Q: What does harmonic transition-state theory on optB88-vdW//rev-vdW-DF2 give for Ir(acac)(CO)2(ads) → Ir(CH3C(O)CC(CH3)O)(CO)2(ads) + H(ads) on Ir(211) at a preadsorbed CO coverage of 7.7 nm⁻² (1.82 nm² cell, acac: acetylacetonate) (remark: the same calculation in rev-vdW-DF2 missed its lab check on clean surfaces' barriers; an adsorbed state may be short-lived; it may split as it lands; the barrier may be far too high, as the path may not begin at the reactant's lowest pose; may be too fast, as any rise to the separated fragments isn't counted)?
A: The log10 of the forward rate constant in s⁻¹ at 200 °C is 6.3, the log10 of the forward rate constant in s⁻¹ at 300 °C is 7.4 and the log10 of the forward rate constant in s⁻¹ at 400 °C is 8.3.

Q: What does harmonic transition-state theory on rev-vdW-DF2 give for *NH3 → *NH2 + *H on N(CH3)2*-precovered Mo(321), 3.6 N(CH3)2* nm⁻² (1.11 nm² cell) (remark: this method missed its lab check on clean surfaces' barriers)?
A: The log10 of the forward rate constant in s⁻¹ at 200 °C is 7.9, the log10 of the forward rate constant in s⁻¹ at 300 °C is 8.7, the log10 of the forward rate constant in s⁻¹ at 400 °C is 9.3 and the log10 of the backward rate constant in site⁻¹ s⁻¹ at 300 °C and unit coverages is -3.4.